Compound  System  Theory  Remark  Stable charge with the Fermi level at the VBM of GaN [e]  Stable charge with the Fermi level at the CBM of GaN [e]
Ga DB backed by three N atoms near the GaN(1-100)/Si3N4 interface  d_int = 0.6 Å (in GaN, from interface #1)  HSE06  one site in one model; shallow levels aren't counted  1  0.00
near-interface O_i at the GaN(0001)/Al2O3 interface  0.0 Å into the GaN from interface 2, the N face, (000-1), of GaN against Al2O3, bonded to 3 Ga at charge +2, bonded to 3 Al at charge -2  TASK  one site in one model; shallow levels aren't counted; includes a wider rearrangement of the stack; the defect moves or rebonds away from this site; its depth differs with its charge  2  -2